Simulation summary

Crystal  Symmetry  System  Theory  Remark  Ionization potential (IP) [eV]
SrO2  Immm, #71  (1 0 0) surface, film 10.5 angstroms in thickness  optB88-vdW  -  3.39
KCuTe  -  (11-20) film, about 11 Å thick (on the ordered crystal's own axes), with Cs for the outermost K  PBEsol  -  3.37
CaOCl  C2/m  sheet, 1 layer  vdW-DF-C09  -  7.41
W2Mo3S9Se  -  2D form  r2SCAN  doubtful  5.87
CaBiS2Cl  C2/m, #12  (1 0 0) surface, film 13.2 angstroms in thickness  PBEsol  -  5.45
Ga3PAs2  -  (010) surface slab, approximately 10 Å in thickness, {10-10}-oriented in the parent hexagonal frame, antimony in place of the outermost arsenic  HSEsol  -  4.32
MgBeSn2As4  I-4, #82  (1 0 0) surface, film 11.6 angstroms in thickness  PBEsol  -  4.62
MgC2  P4_2/mnm, #136  (1 0 0) surface, film 7.8 angstroms in thickness  HSE06  -  7.13
BaZrN2  -  (100) surface slab, ~10 Å thick  PBEsol  -  2.72
Y2MnAsO8  I-4m2, #119  (1 0 0) surface, film 7.1 angstroms in thickness  PBEsol  -  5.80
tetragonal CsSrCl3  -  (1 0 0) surface, film 7.8 angstroms in thickness  PBEsol  -  6.78
Ga2Al2NP3  P3m1, #156  (11-20) surface, film 7.3 angstroms in thickness  PBEsol  -  5.51
WMoS2Te2  -  neutral tungsten vacancy (V(W)) in a sheet, 36 atoms/cell  LDA  doubtful  4.54
PoHgSe2  C2/m  sheet, 4 layers  rVV10  -  5.04
Sn3Se4  C2/m, #12  (1 1 0) surface, film 3.8 angstroms in thickness  PBEsol  -  4.90
InCu3O2  Cmce, #64  (0 1 0) surface, film 11.0 angstroms in thickness  r2SCAN  -  4.81
orthorhombic antiperovskite Sr3SiO  -  (0 0 1) surface, film 14.1 angstroms in thickness  HSE06  -  1.88
Ba2YO3F  P4/nmm, #129  (1 0 0) surface, film 10.8 angstroms in thickness  BLYP  -  2.88
GaTaO4  C2/m, #12  (1 1 0) surface, film 10.8 angstroms in thickness  MS-PBEl  -  6.97
In2PAs  Pmc2_1, #26  (0 1 0) surface, film 21.9 angstroms in thickness  LAK  -  5.19
Pt3TeS4Se  -  2D form  PBEsol  doubtful  5.45
Pb3SnSe4  I4/mmm  (100) surface, 15.2 Å film  PBEsol  -  4.14
SrCaNF  R3m  (11-20) surface, 10.8 Å film  PBEsol  -  2.69
TiGeO4  C2/m, #12  (1 1 0) surface, film 3.5 angstroms in thickness  r²SCAN+D3(BJ)  -  8.08
wolframite-type FeMoO4  -  (1 1 0) surface, film 7.1 angstroms in thickness  HSE06  -  5.99
Ba2CoB2O6  C2/m, #12  (1 0 0) surface, film 12.5 angstroms in thickness  r²SCAN+rVV10  not the ground state  3.33
ZnB2C8N8  -  neutral carbon on the nitrogen site (C(N)) (site 2 of 2) in a sheet, 19 atoms/cell  HSEsol  doubtful  10.81
CaO2  C2/c, #15  (0 1 0) surface, film 5.3 angstroms in thickness  PBEsol  -  3.09
FeF2  -  (001) surface slab, roughly 10 Å in thickness, outermost F sites occupied by Br  HSE06  doubtful: the result may owe much to the strain of another method's geometry  6.80
Pb3CdSSe3  -  2D form  BEEF-vdW  doubtful  4.84
MgZnSe2  Pmn2_1, #31  (1 0 0) surface, film 8.2 angstroms in thickness  HSEsol  -  6.65
BaCu2Te2  Pnma  (010) surface, 8.8 Å film  LDA  -  3.95